Q: What does DFT (r2SCAN) give for a Zn atom (bonded to 4 O; 3.95 Å from the defect) at an O vacancy (charge +2; the missing O was bonded to 2 In, 1 Ga and 1 Zn; nearest metals In at 2.3 Å, Zn at 2.4 Å, In at 2.5 Å, Ga at 2.8 Å and Zn at 3.3 Å) in InGaZnO4 (amorphous) (remark: not checked against measurements; a learned potential made the glass; without the cell's charged background, about 0.2 eV higher per unit of positive charge; with the core hole its sign may differ)?
A: The initial-state Zn 1s binding-energy shift (relative to its element's mean in the defect-free film) is 0.13 eV and the initial-state Zn 1s binding-energy shift (relative to the same atom without the defect) is 0.05 eV.

Task: estimate the DFT (r2SCAN) result for a Zn atom (bonded to 5 O; to 4 O without the defect; 3.76 Å from the defect) at interstitial H (charge -1; as H on metal; nearest metals Ga at 1.6 Å, Zn at 1.9 Å, Zn at 2.6 Å, Ga at 2.7 Å and Ga at 3.1 Å) in amorphous phase of In-Ga-Zn-O with 1:3:6 cation stoichiometry (remark: not checked against measurements; a learned potential made the glass; usually not the lowest form at this charge; without the cell's charged background, about 0.2 eV higher per unit of positive charge; with the core hole its sign may differ).
Answer: initial-state Zn 1s binding-energy shift (relative to its element's mean in the defect-free film) -0.32 eV and initial-state Zn 1s binding-energy shift (relative to the same atom without the defect) -0.14 eV

Q: What does DFT (r2SCAN) give for a Zn atom (bonded to 4 O; 2.90 Å from the defect) at an O vacancy holding one H (charge -1; as H on metal; the missing O was bonded to 2 Ga and 2 Zn; nearest metals Ga at 1.5 Å, Ga at 1.6 Å, Zn at 1.9 Å, Zn at 2.4 Å and Zn at 2.9 Å) in amorphous Ga-Zn oxide (Ga:Zn = 1:1) (remark: not checked against measurements; a learned potential made the glass; metals trap two of the electrons, and in HSE06 such forms are almost never as stable as charge +1; without the cell's charged background, about 0.2 eV higher per unit of positive charge; with the core hole its sign may differ)?
A: The initial-state Zn 1s binding-energy shift (relative to its element's mean in the defect-free film) is -0.04 eV and the initial-state Zn 1s binding-energy shift (relative to the same atom without the defect) is -0.26 eV.

Q: What does DFT (r2SCAN) give for a Zn atom (bonded to 4 O; 2.33 Å from the defect) at interstitial H (charge +1; as a hydroxyl; nearest metals Zn at 2.3 Å, Ga at 2.4 Å, Ga at 2.8 Å, Zn at 3.0 Å and Zn at 3.1 Å) in amorphous Ga-Zn-O with Ga:Zn = 1:2 (remark: not checked against measurements; a learned potential made the glass; includes a lasting rearrangement of the glass; without the cell's charged background, about 0.2 eV higher per unit of positive charge; with the core hole its sign may differ)?
A: The initial-state Zn 1s binding-energy shift (relative to its element's mean in the defect-free film) is 0.40 eV and the initial-state Zn 1s binding-energy shift (relative to the same atom without the defect) is 0.37 eV.

Task: estimate the DFT (r2SCAN) result for a Zn atom (bonded to 4 O; to 5 O without the defect; 2.62 Å from the defect) at interstitial H (charge -1; as a hydroxyl; nearest metals Zn at 2.2 Å, In at 2.4 Å, Zn at 2.5 Å, In at 2.6 Å and Zn at 2.6 Å) in amorphous In-Zn oxide (In:Zn = 1:3) (remark: not checked against measurements; a learned potential made the glass; it may ionize in a larger cell; metals trap two of the electrons, and in HSE06 such forms are almost never as stable as charge +1; includes a lasting rearrangement of the glass; without the cell's charged background, about 0.2 eV higher per unit of positive charge; with the core hole its sign may differ).
Answer: initial-state Zn 1s binding-energy shift (relative to its element's mean in the defect-free film) -0.01 eV and initial-state Zn 1s binding-energy shift (relative to the same atom without the defect) 0.36 eV

Task: estimate the DFT (r2SCAN) result for a Zn atom (neighbours O at 1.93, 1.94, 1.95 and 1.99 Å; nearest metal Zn at 2.73 Å) in amorphous In-Ga-Zn oxide (In:Ga:Zn = 2:1:1) (defect-free, quenched sample 1) (remark: not checked against measurements; a learned potential made the glass).
Answer: initial-state Zn 1s binding-energy shift (relative to its element's mean in the defect-free film) -0.35 eV

Task: estimate the DFT (r2SCAN) result for a Zn atom (bonded to 5 O; 3.71 Å from the defect) at an O vacancy holding one H (charge -1; as H on metal; the missing O was bonded to 2 Ga and 1 Zn; nearest metals Ga at 1.8 Å, Zn at 1.9 Å, Ga at 2.7 Å, Ga at 3.1 Å and Ga at 3.4 Å) in amorphous phase of In-Ga-Zn-O with 1:1:4 cation stoichiometry (remark: not checked against measurements; a learned potential made the glass; it may ionize in a larger cell; metals trap two of the electrons, and in HSE06 such forms are almost never as stable as charge +1; without the cell's charged background, about 0.2 eV higher per unit of positive charge; with the core hole its sign may differ).
Answer: initial-state Zn 1s binding-energy shift (relative to its element's mean in the defect-free film) -0.47 eV and initial-state Zn 1s binding-energy shift (relative to the same atom without the defect) 0.11 eV

Task: estimate the DFT (r2SCAN) result for a Zn atom (bonded to 4 O; 2.72 Å from the defect) at interstitial H (charge -1; as a hydroxyl; nearest metals In at 2.6 Å, In at 2.6 Å, Zn at 2.7 Å, Zn at 2.8 Å and Zn at 3.0 Å) in amorphous phase of In-Ga-Zn-O with 2:1:2 cation stoichiometry (remark: not checked against measurements; a learned potential made the glass; it may ionize in a larger cell; metals trap two of the electrons, and in HSE06 such forms are almost never as stable as charge +1; includes a lasting rearrangement of the glass; without the cell's charged background, about 0.2 eV higher per unit of positive charge; with the core hole its sign may differ).
Answer: initial-state Zn 1s binding-energy shift (relative to its element's mean in the defect-free film) -0.32 eV and initial-state Zn 1s binding-energy shift (relative to the same atom without the defect) 0.14 eV